Relaxed structures from a DFT study of Pt on Ga's site in GaP (F-43m)

They can include metastable forms and reference structures, such as a clean host or a free molecule. Learned potentials proposed many of the starting structures, and made any amorphous part.

A periodic cell (Ga127P128Pt, charge +1), relaxed in r2SCAN:
256
Lattice="-10.9039 10.9039 10.9039 10.9039 -10.9039 10.9039 10.9039 10.9039 -10.9039" pbc="T T T"
Ga 10.903 8.248 -8.248
P 12.267 6.861 -6.861
P 9.534 9.558 -6.842
Ga 10.899 5.482 -5.482
Ga 8.175 8.184 -5.466
Ga 8.176 13.62 -5.461
Ga 5.45 5.45 -5.45
P 6.827 4.095 -4.095
P 12.26 4.112 -4.112
P 17.71 4.086 -4.086
P 4.085 6.808 -4.084
P 9.542 6.829 -4.102
P 6.812 9.541 -4.095
P 9.54 12.262 -4.099
P 6.817 14.988 -4.096
Ga 5.477 2.728 -2.728
Ga 10.902 2.74 -2.74
Ga 16.315 2.741 -2.741
Ga 2.727 5.442 -2.716
Ga 8.185 5.461 -2.733
Ga 13.617 5.465 -2.735
Ga 5.451 8.176 -2.726
Ga 10.902 8.187 -2.732
Ga 2.722 10.902 -2.719
Ga 8.175 10.904 -2.73
Ga 5.451 13.63 -2.728
Ga 2.728 16.37 -2.719
P 6.841 1.368 -1.368
P 12.258 1.37 -1.37
P 17.657 1.371 -1.371
P 4.115 4.093 -1.368
P 9.548 4.1 -1.368
P 14.97 4.1 -1.366
P 1.363 6.805 -1.358
P 6.823 6.82 -1.366
P 12.262 6.826 -1.366
P 4.09 9.539 -1.362
P 9.54 9.545 -1.366
P 1.363 12.27 -1.358
P 6.813 12.266 -1.365
P 4.091 14.999 -1.363
P 1.442 1.283 -1.284
P 1.369 17.746 -1.346
Pt -0.001 0.001 0.002
Ga 5.497 0 0
Ga 10.903 0 0
Ga 16.31 0 0
Ga 2.792 2.726 0.019
Ga 8.195 2.734 0
Ga 13.612 2.734 0
Ga 19.014 2.726 -0.019
Ga -0.001 5.438 0
Ga 5.469 5.459 0.006
Ga 10.903 5.463 0
Ga 16.337 5.459 -0.006
Ga 2.728 8.173 0
Ga 8.18 8.184 0.002
Ga -0.001 10.904 0
Ga 5.451 10.904 0
Ga 2.728 13.634 0
Ga 8.181 13.623 -0.002
Ga -0.001 16.37 0
P 1.443 -1.284 1.283
P 20.363 1.284 1.284
P 1.369 4.062 1.346
P 6.841 -1.368 1.368
P 12.258 -1.37 1.37
P 17.657 -1.371 1.371
P 4.149 1.37 1.371
P 9.549 1.37 1.37
P 14.966 1.368 1.368
P 6.837 4.1 1.366
P 12.259 4.1 1.369
P 17.691 4.094 1.368
P 4.091 6.809 1.363
P 9.545 6.826 1.366
P 14.984 6.821 1.366
P 1.363 9.538 1.359
P 6.813 9.541 1.365
P 4.09 12.269 1.363
P 9.54 12.262 1.366
P 1.363 15.003 1.358
Ga 5.477 -2.729 2.729
Ga 10.902 -2.74 2.74
Ga 16.315 -2.741 2.741
Ga 2.792 0.019 2.726
Ga 8.195 0 2.734
Ga 13.612 0 2.734
Ga 19.014 -0.019 2.726
Ga 0 2.656 2.656
Ga 5.492 2.741 2.741
Ga 10.904 2.74 2.74
Ga 16.33 2.728 2.729
Ga 2.728 5.438 2.72
Ga 8.19 5.466 2.735
Ga 13.621 5.461 2.733
Ga 0 8.172 2.717
Ga 5.451 8.178 2.728
Ga 10.904 8.187 2.732
Ga 2.722 10.906 2.719
Ga 8.175 10.904 2.731
Ga -0.002 13.636 2.717
Ga 5.451 13.632 2.726
Ga 2.727 16.365 2.716
P -1.364 4.043 4.043
P 6.827 -4.095 4.095
P 12.26 -4.112 4.112
P 17.71 -4.086 4.086
P 4.116 -1.368 4.093
P 9.548 -1.369 4.1
P 14.97 -1.366 4.1
P 1.369 1.346 4.062
P 6.837 1.366 4.1
P 12.259 1.368 4.1
P 17.691 1.368 4.094
P 4.096 4.086 4.086
P 9.546 4.112 4.112
P 14.98 4.095 4.095
P 1.361 6.802 4.075
P 6.817 6.82 4.096
P 12.264 6.829 4.102
P -1.359 9.537 4.078
P 4.08 9.538 4.084
P 9.54 9.546 4.099
P -4.081 12.27 4.083
P 1.358 12.27 4.078
P 6.812 12.267 4.095
P -1.362 15.006 4.075
P 4.085 15 4.084
Ga 5.45 -5.45 5.45
Ga 2.727 -2.716 5.443
Ga -0.001 0 5.438
Ga 2.728 2.719 5.438
Ga -5.451 5.45 5.45
Ga 0.003 5.421 5.422
Ga -2.714 8.169 5.438
Ga 2.718 8.171 5.443
Ga -5.434 10.898 5.445
Ga -0.001 10.904 5.441
Ga 5.433 10.91 5.445
Ga -2.719 13.637 5.443
Ga 2.713 13.639 5.438
Ga 10.899 -5.483 5.483
Ga 8.185 -2.733 5.461
Ga 13.617 -2.735 5.466
Ga 5.47 0.006 5.459
Ga 10.903 0 5.464
Ga 16.337 -0.006 5.459
Ga 8.19 2.735 5.466
Ga 13.621 2.733 5.461
Ga 5.453 5.454 5.454
Ga 10.907 5.482 5.483
Ga 8.176 8.188 5.461
Ga 8.175 13.623 5.466
P 4.085 -4.084 6.808
P 9.542 -4.102 6.829
P 1.363 -1.358 6.805
P 6.823 -1.366 6.821
P 12.262 -1.366 6.826
P 4.091 1.363 6.809
P 9.545 1.366 6.826
P 14.984 1.366 6.821
P 1.361 4.075 6.802
P 6.817 4.096 6.82
P 12.264 4.102 6.829
P -6.807 6.818 6.818
P -1.358 6.792 6.792
P 4.076 6.809 6.809
P -4.067 9.538 6.804
P 1.355 9.535 6.804
P 6.787 9.536 6.811
P 9.534 12.25 6.842
P -6.788 12.272 6.81
P -1.356 12.272 6.804
P 4.066 12.27 6.804
P 12.267 -6.861 6.861
P 9.54 6.861 6.861
Ga 10.903 -8.248 8.248
Ga 8.175 -5.466 8.184
Ga 5.451 -2.726 8.176
Ga 10.902 -2.732 8.187
Ga 2.728 0 8.173
Ga 8.18 0.002 8.185
Ga 0 2.716 8.172
Ga 5.451 2.728 8.178
Ga 10.904 2.732 8.188
Ga -2.714 5.438 8.169
Ga 2.718 5.443 8.171
Ga 8.176 5.461 8.188
Ga -5.412 8.163 8.163
Ga 0 8.164 8.164
Ga 5.426 8.175 8.176
Ga 10.904 8.248 8.248
Ga -8.112 10.885 8.178
Ga -2.709 10.904 8.17
Ga 2.708 10.904 8.17
Ga 8.111 10.923 8.178
P 6.812 -4.095 9.541
P 4.09 -1.363 9.539
P 9.54 -1.366 9.546
P 1.363 1.358 9.538
P 6.813 1.365 9.542
P -1.359 4.078 9.538
P 4.08 4.084 9.538
P 9.54 4.099 9.546
P -4.067 6.804 9.538
P 1.355 6.804 9.536
P 6.788 6.811 9.536
P -6.754 9.533 9.533
P -1.355 9.534 9.534
P 4.062 9.536 9.536
P 9.534 -6.842 9.558
P 9.461 9.621 9.62
Ga 2.722 -2.719 10.902
Ga 8.175 -2.731 10.904
Ga -0.001 0 10.904
Ga 5.451 0 10.904
Ga 2.722 2.719 10.906
Ga 8.175 2.73 10.904
Ga -5.434 5.444 10.898
Ga -0.001 5.44 10.904
Ga 5.433 5.445 10.91
Ga -8.111 8.178 10.885
Ga -2.709 8.17 10.904
Ga 2.708 8.17 10.904
Ga 8.111 8.179 10.923
P 9.534 6.842 12.25
P 9.54 -4.099 12.262
P 1.363 -1.358 12.27
P 6.813 -1.365 12.266
P 4.09 1.362 12.269
P 9.54 1.366 12.262
P -4.081 4.083 12.27
P 1.358 4.078 12.27
P 6.812 4.095 12.267
P -6.788 6.81 12.272
P -1.356 6.804 12.272
P 4.066 6.804 12.27
Ga 8.176 -5.461 13.62
Ga 5.451 -2.728 13.63
Ga 2.728 0 13.634
Ga 8.18 -0.002 13.623
Ga -0.002 2.716 13.636
Ga 5.451 2.726 13.632
Ga -2.719 5.443 13.637
Ga 2.713 5.438 13.639
Ga 8.175 5.466 13.624
P 6.817 -4.096 14.988
P 4.091 -1.363 14.999
P 1.363 1.358 15.003
P -1.362 4.075 15.006
P 4.085 4.084 15
Ga 2.728 -2.72 16.37
Ga -0.001 0 16.37
Ga 2.727 2.716 16.365
P 1.369 -1.346 17.746

A periodic cell (Ga127P128Pt, net moment 3 μB), relaxed in r2SCAN:
256
Lattice="-10.9039 10.9039 10.9039 10.9039 -10.9039 10.9039 10.9039 10.9039 -10.9039" pbc="T T T"
Ga 10.906 8.183 -8.183
Ga 8.183 10.907 -8.183
P 6.815 6.816 -6.816
P 12.268 6.815 -6.814
P 9.542 9.542 -6.818
P 6.814 12.269 -6.814
Ga 5.452 5.453 -5.453
Ga 10.903 5.452 -5.452
Ga 8.179 8.18 -5.454
Ga 5.451 10.903 -5.452
P 6.815 4.09 -4.089
P 12.267 4.089 -4.089
P 4.089 6.816 -4.089
P 9.541 6.816 -4.089
P 6.815 9.541 -4.089
P 4.088 12.267 -4.089
Ga 5.452 2.727 -2.726
Ga 10.903 2.726 -2.726
Ga 16.358 2.724 -2.724
Ga 2.726 5.452 -2.726
Ga 8.178 5.452 -2.726
Ga 13.63 5.451 -2.725
Ga 5.452 8.178 -2.726
Ga 10.904 8.178 -2.726
Ga 2.725 10.904 -2.726
Ga 8.178 10.905 -2.726
Ga 5.451 13.63 -2.725
Ga 2.724 16.358 -2.724
P 6.814 1.363 -1.363
P 12.267 1.363 -1.363
P 17.722 1.361 -1.361
P 4.089 4.089 -1.365
P 9.54 4.089 -1.363
P 14.993 4.088 -1.363
P 1.362 6.814 -1.363
P 6.814 6.815 -1.363
P 12.266 6.815 -1.363
P 4.089 9.541 -1.363
P 9.54 9.541 -1.363
P 1.362 12.267 -1.363
P 6.814 12.267 -1.363
P 4.088 14.994 -1.363
P 1.361 17.722 -1.361
P 1.349 1.35 -1.35
Pt -0.001 0 0
Ga 5.449 0 0
Ga 10.903 0 0
Ga 16.357 0 0
Ga 2.72 2.72 -0.002
Ga 8.177 2.726 0
Ga 13.63 2.726 0.001
Ga -0.001 5.45 0
Ga 5.451 5.452 0.001
Ga 10.903 5.452 0
Ga 2.725 8.177 0
Ga 8.178 8.178 0.001
Ga -0.001 10.904 0
Ga 5.451 10.904 0
Ga 2.725 13.63 0.001
Ga -0.001 16.358 0
P 1.349 -1.35 1.35
P 6.814 -1.363 1.363
P 12.267 -1.363 1.363
P 17.722 -1.362 1.362
P -1.35 1.35 1.35
P 4.085 1.362 1.362
P 9.54 1.363 1.363
P 14.993 1.363 1.363
P 1.361 4.086 1.362
P 6.814 4.088 1.363
P 12.266 4.089 1.363
P -1.364 6.814 1.363
P 4.088 6.814 1.363
P 9.54 6.815 1.363
P 1.362 9.541 1.363
P 6.814 9.541 1.363
P -1.364 12.267 1.363
P 4.089 12.267 1.363
P 1.362 14.994 1.363
P -1.362 17.722 1.362
Ga 5.452 -2.727 2.727
Ga 10.903 -2.726 2.726
Ga 16.358 -2.724 2.725
Ga 2.72 -0.003 2.721
Ga 8.177 -0.001 2.726
Ga 13.63 0.001 2.726
Ga -0.003 2.72 2.721
Ga 5.449 2.724 2.725
Ga 10.904 2.726 2.726
Ga 16.355 2.727 2.727
Ga 2.724 5.45 2.725
Ga -2.727 5.452 2.727
Ga 8.177 5.451 2.726
Ga 13.629 5.452 2.727
Ga -0.001 8.177 2.726
Ga 5.451 8.178 2.726
Ga 10.903 8.178 2.727
Ga -2.726 10.904 2.726
Ga 2.725 10.904 2.726
Ga 8.178 10.903 2.727
Ga 0 13.63 2.726
Ga 5.452 13.63 2.727
Ga -2.725 16.358 2.725
Ga 2.726 16.355 2.727
P 6.815 -4.09 4.09
P 12.267 -4.089 4.089
P 4.089 -1.365 4.09
P 9.54 -1.363 4.089
P 14.993 -1.363 4.088
P 1.361 1.362 4.086
P 6.814 1.363 4.088
P 12.266 1.363 4.089
P -1.366 4.089 4.09
P 4.087 4.088 4.088
P 9.54 4.089 4.089
P 14.992 4.09 4.09
P -4.09 6.816 4.09
P 1.362 6.814 4.088
P 6.814 6.814 4.089
P 12.266 6.816 4.09
P -1.364 9.541 4.089
P 4.088 9.541 4.089
P 9.54 9.541 4.09
P -4.089 12.267 4.089
P 1.363 12.267 4.089
P 6.815 12.267 4.09
P -1.363 14.994 4.088
P 4.089 14.992 4.09
Ga 2.724 2.724 5.45
Ga 5.452 -5.453 5.453
Ga 10.903 -5.452 5.452
Ga 2.726 -2.727 5.453
Ga 8.178 -2.726 5.453
Ga 13.63 -2.726 5.452
Ga -0.001 0 5.45
Ga 5.451 0.001 5.452
Ga 10.903 0 5.452
Ga -2.727 2.727 5.453
Ga 8.177 2.726 5.452
Ga 13.629 2.726 5.453
Ga -5.453 5.453 5.453
Ga 0 5.452 5.452
Ga 5.451 5.451 5.451
Ga 10.904 5.452 5.452
Ga -2.727 8.178 5.453
Ga 2.725 8.178 5.452
Ga 8.177 8.177 5.452
Ga -5.453 10.903 5.452
Ga -0.001 10.904 5.452
Ga 5.451 10.905 5.452
Ga -2.726 13.63 5.452
Ga 2.726 13.63 5.453
P 6.815 -6.816 6.816
P 12.269 -6.815 6.815
P 4.089 -4.09 6.816
P 9.541 -4.09 6.816
P 1.362 -1.363 6.815
P 6.814 -1.363 6.815
P 12.266 -1.363 6.815
P -1.364 1.363 6.815
P 4.088 1.363 6.814
P 9.54 1.363 6.815
P -4.09 4.09 6.816
P 1.362 4.088 6.814
P 6.814 4.088 6.814
P 12.266 4.09 6.816
P -6.817 6.816 6.816
P -1.364 6.815 6.815
P 4.088 6.814 6.814
P 9.538 6.815 6.815
P -4.09 9.541 6.816
P 1.362 9.541 6.815
P 6.814 9.539 6.815
P -6.815 12.269 6.815
P -1.364 12.267 6.815
P 4.089 12.267 6.816
Ga 10.906 -8.183 8.184
Ga 8.179 -5.454 8.18
Ga 5.452 -2.726 8.179
Ga 10.904 -2.727 8.178
Ga 2.725 -0.001 8.178
Ga 8.178 0 8.178
Ga -0.001 2.726 8.178
Ga 5.451 2.726 8.178
Ga 10.903 2.727 8.178
Ga -2.727 5.452 8.179
Ga 2.725 5.451 8.178
Ga 8.177 5.452 8.178
Ga -5.455 8.18 8.18
Ga 0 8.178 8.178
Ga 5.451 8.177 8.178
Ga 10.901 8.183 8.184
Ga -8.184 10.907 8.184
Ga -2.727 10.905 8.178
Ga 2.726 10.903 8.178
Ga 8.183 10.901 8.184
P 9.542 -6.818 9.543
P 6.815 -4.09 9.541
P 4.089 -1.363 9.541
P 9.54 -1.363 9.541
P 1.362 1.363 9.541
P 6.814 1.363 9.541
P -1.364 4.089 9.541
P 4.088 4.089 9.541
P 9.54 4.09 9.541
P -4.09 6.816 9.541
P 1.362 6.815 9.541
P 6.814 6.815 9.539
P -6.819 9.542 9.543
P -1.364 9.541 9.541
P 4.089 9.541 9.541
P 9.554 9.554 9.554
Ga 8.183 -8.183 10.907
Ga 5.451 -5.452 10.904
Ga 2.725 -2.726 10.904
Ga 8.178 -2.727 10.905
Ga -0.001 0 10.904
Ga 5.451 0 10.904
Ga -2.726 2.726 10.904
Ga 2.725 2.726 10.905
Ga 8.178 2.727 10.904
Ga -5.453 5.452 10.904
Ga -0.001 5.452 10.904
Ga 5.451 5.452 10.905
Ga -8.184 8.183 10.907
Ga -2.727 8.178 10.905
Ga 2.726 8.178 10.904
Ga 8.183 8.183 10.901
P 6.814 -6.815 12.269
P 4.088 -4.089 12.268
P 1.362 -1.363 12.268
P 6.814 -1.363 12.267
P -1.364 1.363 12.268
P 4.089 1.363 12.267
P -4.089 4.089 12.268
P 1.363 4.089 12.267
P 6.815 4.09 12.267
P -6.815 6.815 12.269
P -1.364 6.815 12.267
P 4.089 6.816 12.267
Ga 5.451 -2.726 13.631
Ga 2.725 0.001 13.631
Ga 0 2.726 13.631
Ga 5.452 2.726 13.63
Ga -2.726 5.451 13.631
Ga 2.726 5.452 13.63
P 4.088 -1.363 14.994
P 1.362 1.363 14.994
P -1.363 4.088 14.994
P 4.089 4.09 14.993
Ga 2.724 -2.724 16.359
Ga -0.001 0 16.358
Ga -2.725 2.724 16.359
Ga 2.726 2.727 16.356
P 1.361 -1.362 17.723
P -1.362 1.362 17.723

A periodic cell (Ga127P128Pt, charge -1), relaxed in r2SCAN:
256
Lattice="-10.9039 10.9039 10.9039 10.9039 -10.9039 10.9039 10.9039 10.9039 -10.9039" pbc="T T T"
P 12.1 9.498 -9.497
Ga 8.285 10.937 -8.201
Ga 10.909 8.103 -8.103
P 6.827 6.814 -6.813
P 12.276 6.757 -6.757
P 9.551 9.525 -6.791
P 6.853 12.266 -6.826
Ga 5.455 5.456 -5.456
Ga 5.478 10.911 -5.465
Ga 10.904 5.414 -5.414
Ga 8.182 8.176 -5.44
Ga 13.629 8.166 -5.439
P 6.801 4.084 -4.083
P 12.275 4.06 -4.06
P 9.539 6.801 -4.075
P 14.998 6.808 -4.078
P 6.818 9.542 -4.082
P 12.266 9.535 -4.078
P 4.101 12.264 -4.097
Ga 5.421 2.725 -2.725
Ga 10.903 2.708 -2.707
Ga 16.412 2.704 -2.704
Ga 8.168 5.443 -2.719
Ga 13.646 5.434 -2.714
Ga 5.452 8.181 -2.726
Ga 10.907 8.167 -2.72
Ga 8.181 10.905 -2.721
Ga 5.451 13.63 -2.722
P 6.78 1.357 -1.357
P 12.278 1.354 -1.354
P 4.049 4.078 -1.362
P 9.531 4.076 -1.357
P 15.023 4.073 -1.358
P 6.802 6.806 -1.36
P 12.272 6.8 -1.358
P 4.087 9.544 -1.364
P 9.541 9.534 -1.359
P 6.816 12.268 -1.36
P 4.084 14.986 -1.362
P 17.805 1.349 -1.349
Pt -0.001 0 0
Ga 5.389 0 0
Ga 10.903 0 0
Ga 16.418 0 0
Ga 2.618 2.703 -0.033
Ga 8.154 2.716 -0.002
Ga 13.652 2.716 0.002
Ga 5.425 5.439 -0.006
Ga 10.903 5.438 0
Ga -0.001 5.463 0
Ga 2.721 8.183 -0.001
Ga 8.173 8.169 -0.001
Ga 13.634 8.169 0.002
Ga -0.001 10.904 0
Ga 5.451 10.904 0
Ga 2.721 13.625 0.001
Ga -0.001 16.344 0
Ga 5.425 16.369 0.007
Ga 2.618 19.105 0.034
P 17.805 -1.349 1.35
P 4.002 1.349 1.35
P 6.78 -1.357 1.358
P 12.278 -1.354 1.354
P -1.197 1.406 1.406
P 9.528 1.354 1.354
P 15.027 1.357 1.358
P 1.351 4.113 1.379
P 6.784 4.073 1.359
P 12.275 4.076 1.357
P -1.363 6.826 1.369
P 4.084 6.822 1.362
P 9.534 6.8 1.359
P 1.362 9.544 1.37
P 6.816 9.54 1.36
P 12.266 9.534 1.36
P -1.363 12.264 1.37
P 4.087 12.264 1.364
P 1.362 14.982 1.369
P 6.802 15.001 1.36
P -1.352 17.695 1.379
P 4.049 17.73 1.363
Ga 5.421 -2.725 2.725
Ga 10.903 -2.708 2.708
Ga 16.412 -2.704 2.705
Ga 2.618 -0.034 2.704
Ga 8.154 -0.002 2.716
Ga 13.652 0.002 2.716
Ga 5.395 2.704 2.705
Ga 10.904 2.708 2.708
Ga 16.386 2.725 2.725
Ga 8.161 5.434 2.714
Ga 13.638 5.443 2.719
Ga -2.726 5.464 2.738
Ga 2.721 5.464 2.728
Ga -0.004 8.184 2.737
Ga 5.451 8.178 2.723
Ga 10.9 8.167 2.72
Ga -2.731 10.905 2.735
Ga 2.73 10.902 2.735
Ga 8.181 10.903 2.721
Ga 0.003 13.624 2.737
Ga 5.452 13.626 2.726
Ga -2.722 16.344 2.728
Ga 2.725 16.344 2.738
Ga -0.007 2.8 2.801
P 6.801 -4.084 4.084
P 12.275 -4.06 4.061
P 4.049 -1.362 4.078
P 9.531 -1.357 4.076
P 15.023 -1.359 4.073
P 1.351 1.379 4.113
P 6.784 1.359 4.073
P 12.276 1.357 4.076
P -1.373 4.147 4.147
P 4.075 4.09 4.091
P 9.532 4.06 4.061
P 15.006 4.084 4.084
P -4.095 6.825 4.096
P 1.364 6.828 4.103
P 6.809 6.808 4.079
P 12.268 6.801 4.076
P -1.37 9.545 4.104
P 4.101 9.544 4.098
P 9.541 9.535 4.078
P 1.369 12.263 4.104
P 6.818 12.266 4.082
P -1.365 14.979 4.103
P 4.094 14.982 4.096
Ga 10.904 -5.414 5.415
Ga 8.168 -2.719 5.443
Ga 13.646 -2.714 5.434
Ga 5.425 -0.007 5.439
Ga 10.903 0 5.438
Ga 8.161 2.714 5.435
Ga 13.638 2.719 5.443
Ga 5.448 5.448 5.448
Ga 10.903 5.414 5.415
Ga 8.178 8.166 5.44
Ga 13.624 8.176 5.44
Ga 5.455 -5.456 5.457
Ga -0.001 0 5.464
Ga -2.726 2.738 5.464
Ga 2.721 2.728 5.464
Ga -5.456 5.456 5.457
Ga -0.001 5.49 5.49
Ga -2.743 8.19 5.47
Ga 2.734 8.185 5.461
Ga -0.001 10.904 5.467
Ga 5.478 10.897 5.465
Ga -2.736 13.623 5.461
Ga 2.742 13.618 5.47
P 6.827 -6.814 6.814
P 12.276 -6.757 6.757
P 9.539 -4.075 6.802
P 14.998 -4.079 6.808
P 6.802 -1.36 6.807
P 12.273 -1.359 6.801
P -1.363 1.369 6.826
P 4.084 1.362 6.822
P 9.534 1.359 6.801
P -4.095 4.096 6.826
P 1.364 4.103 6.829
P 6.809 4.079 6.808
P 12.268 4.075 6.801
P -1.372 6.843 6.844
P 4.102 6.82 6.821
P 9.531 6.757 6.757
P 14.979 6.814 6.814
P -4.12 9.545 6.831
P 1.372 9.547 6.828
P 6.853 9.541 6.826
P 12.255 9.525 6.792
P -1.373 12.261 6.828
P 4.119 12.263 6.831
Ga 10.909 -8.104 8.104
Ga 10.897 8.103 8.104
Ga 8.182 -5.44 8.177
Ga 13.629 -5.44 8.167
Ga 5.452 -2.726 8.182
Ga 10.907 -2.72 8.167
Ga 2.721 -0.001 8.183
Ga 8.173 -0.001 8.169
Ga 13.634 0.001 8.169
Ga -0.004 2.737 8.184
Ga 5.451 2.722 8.178
Ga 10.9 2.72 8.167
Ga 8.178 5.44 8.167
Ga 13.625 5.44 8.177
Ga -2.743 5.47 8.19
Ga 2.734 5.461 8.185
Ga -5.509 8.2 8.2
Ga 0 8.196 8.196
Ga 5.482 8.179 8.179
Ga -2.75 10.906 8.189
Ga 2.749 10.902 8.188
Ga 8.285 10.87 8.201
P 12.1 -9.498 9.498
P 9.551 -6.791 9.525
P 6.818 -4.082 9.542
P 12.266 -4.078 9.535
P 4.087 -1.364 9.544
P 9.541 -1.36 9.534
P 1.362 1.37 9.544
P 6.816 1.36 9.54
P 12.266 1.36 9.534
P -1.37 4.104 9.546
P 4.101 4.098 9.544
P 9.541 4.078 9.535
P -4.12 6.831 9.546
P 1.372 6.828 9.547
P 6.853 6.826 9.542
P 12.255 6.791 9.525
P 4.123 9.547 9.547
P 9.707 9.498 9.498
P -1.375 9.55 9.55
P -6.902 9.554 9.555
Ga 8.285 -8.201 10.938
Ga 5.478 -5.465 10.911
Ga 8.181 -2.721 10.905
Ga -0.001 0 10.904
Ga 5.451 0 10.904
Ga -2.731 2.735 10.906
Ga 2.73 2.735 10.903
Ga 8.181 2.721 10.903
Ga -0.001 5.466 10.904
Ga 5.478 5.465 10.897
Ga -2.75 8.188 10.906
Ga 2.749 8.188 10.902
Ga 8.285 8.201 10.871
P 6.853 -6.826 12.267
P 4.101 -4.098 12.264
P 6.816 -1.36 12.268
P -1.363 1.37 12.264
P 4.087 1.364 12.264
P 1.369 4.104 12.263
P 6.818 4.082 12.266
P -1.373 6.828 12.261
P 4.119 6.831 12.263
Ga 5.451 -2.722 13.63
Ga 2.721 0.001 13.625
Ga 0.003 2.737 13.624
Ga 5.452 2.726 13.627
Ga -2.736 5.461 13.623
Ga 2.742 5.47 13.618
P 4.084 -1.362 14.986
P 1.362 1.369 14.982
P 6.802 1.36 15.002
P -1.365 4.103 14.98
P 4.094 4.096 14.983
Ga -0.001 0 16.345
Ga -2.722 2.728 16.344
Ga 2.725 2.738 16.344
Ga 5.425 0.007 16.369
P -1.352 1.379 17.695
P 4.049 1.362 17.73
Ga 2.618 0.034 19.105
